Computed values

Crystal	Space group	Theory	Result
SnWS3Se	P3m1	rev-vdW-DF2	density ρ 6.286 g/cm3; mean nearest-neighbour (NN) spacing 2.524 Å; length of lattice vector a 3.507 Å; c 11.85 Å; W-site bond length averaged over the 6 nearest neighbours 2.523 Å
ordered Cd0.5Hg0.5O	P3m1	PBEsol	density ρ 8.497 g/cm3; mean nearest-neighbour (NN) spacing 2.213 Å; length of lattice vector a 3.704 Å; c 5.674 Å; Cd-site bond length averaged over the 4 nearest neighbours 2.205 Å